[r²SCAN+D4] GaAl3As4 [Pmm2]: calculated band gap = 1.79 eV; vs measured: Ga0.25Al0.75As (alloy, F-43m): band gap = 2.0 eV (300 K, indirect, Schottky barrier photoresponse)
[r²SCAN] Cd₅HgSe₂Te₄ [No. 5]: mean distance from Hg to its 4 nearest neighbours = 2.776 Å, mean distance from Cd to its 4 nearest neighbours = 2.784 Å